According to PET-OMat-S (machine-learned potential), GaInSb2 (space group Cm) has a volume of 26.4 Å³/atom.
According to PW91, the (11-20) facet of GaInS3 (space group R3c) (thickness t = 9.7 Å) (remark: doubtful: it includes the strain energy of another functional's geometry) has a surface energy of 0.40 J/m2.
According to DFT-PBEsol, a La substitutional on Ca (next to 1 Ge and 3 Si) in Ca2Sr2SiGe (space group Pmn2_1) (sublattice concentration 1/8) has a substitution energy of 0.33 eV.
At the DFT-PBEsol level, a Cd substitutional on In in a sheet of indium monotelluride (InTe) (sublattice concentration 1/18) shows a substitution energy of 0.75 eV.